Crystal & Symmetry & System & Functional & Surface energy per unit area [J m⁻²] \\
\hline
Sm2RhAg & Fm-3m & (331) surface & r2SCAN & 1.03 \\